Zn2Ni3Sc2 (R-3m) was studied in r²SCAN, where its avg. Im ε_inter for λ from 800 to 2500 nm equals 33.
Y4CoSe3 (P2/c) was studied in r²SCAN, where its G equals 42.6 GPa, its elastic modulus (E) equals 106 GPa, its Poisson's ratio equals 0.24, its mass density equals 5.59 g/cm³, its B equals 68.7 GPa and its universal anisotropic index equals 0.28.